Simulation summary

compound, symmetry, case, functional, result
ZrAl2, #227, -, DFT-r2SCAN, modulus of rigidity 104 GPa; modulus of elasticity 244 GPa
LaMnHfTiO6, #13, Va(O)^{0} defect, DFT-r2SCAN, net moment change per monovacancy (ΔM_vac) 0.00 Bohr magnetons
Hf3CoSi3, C2/m, (10-1) surface, DFT-r2SCAN, WF 3.8 eV
Sr5Si2N6, #15, -, DFT-HSE06, calculated min. direct gap 2.63 eV; calculated E_gap with SO coupling 2.48 eV
CsGdRu4Si2As2, #123, -, DFT-r2SCAN, area-weighted mean surface energy from the Wulff construction 0.72 J/m^2; percentage of total facet area from the dominant form in the equilibrium morphology 68 %; flatness of the crystal's equilibrium form 4.48; equilibrium crystal shape (ECS) elongation 1; sphericity (Wulff construction) 0.66; E_f of a 5 nm nanoparticle -0.575 eV/atom
LuV17B36, P6/mmm, -, DFT-r2SCAN, ρ_calc 5.55 g/cc; energy relative to competing phases 18 meV per atom; cohesion energy 6.41 eV/atom; density of states at the Fermi level 0.37 per eV per atom
defect chalcopyrite CdIn2Te4, #82, -, DD-r2SCANH with spin-orbit coupling, minimum direct energy gap less the fundamental gap with the dielectric-dependent hybrid DD-r²SCANH 0.00 eV
Al8NbMo3N16H8, #194, -, DFT-r2SCAN, "γ (most stable face and termination) 0.06 J/m^2; Φ (lowest-energy face, lowest-energy termination) 1.05 eV"